First-principles data

Task: estimate the r²SCAN result for perovskite neodymium manganite.
Answer: shear modulus 65 GPa and Young's modulus 173 GPa

Q: What does r²SCAN give for In1 Mn2 Pd4 Sn1 (space group R3̄m, rhombohedral)?
A: The shear modulus is 37 GPa and the Young's modulus is 101 GPa.

Task: estimate the r²SCAN result for CaPdIn5 (space group P4/mmm).
Answer: shear modulus 27 GPa and Young's modulus 70 GPa

Task: estimate the r²SCAN result for Ba3 O6 Ti2 (space group I4/mmm, tetragonal).
Answer: shear modulus 59 GPa and Young's modulus 150 GPa